Task: estimate the HSE06 ΔSCF on r2SCAN+rVV10 geometries result for a C atom (bonded to H, 2 C and Pt; one of 2 alike) of intact adsorbed Pt(MeCp)Me3 on pristine (0001) facet of β-phase Si3N4 (adsorption density 0.67 nm⁻²) (remark: its lab check passed, but had no case like this; the surface is metastable, as it has a lower form; partly dissociated, with a bond stretched by over 18%; at best metastable, as a reacted form is lower).
Answer: core-level C 1s binding energy (from the vacuum level of the adsorbate-free surface, calibrated to one measured line) 290.29 eV

Task: estimate the r2SCAN ΔSCF on r2SCAN+rVV10 geometries result for a C atom (bonded to 2 O) of intact adsorbed CO2 on F-terminated monoclinic HfO2(001) (7.6 bridging F/nm²) (adsorption density 0.95 nm⁻²) (remark: its lab check passed, but had no case like this; one of several forms of this termination; the surface is metastable, as it has a lower form; less sure, as electrons probably drifted into a level that the hole pulls down).
Answer: core-level C 1s binding energy (from the vacuum level of the adsorbate-free surface, calibrated to one measured line) 297.19 eV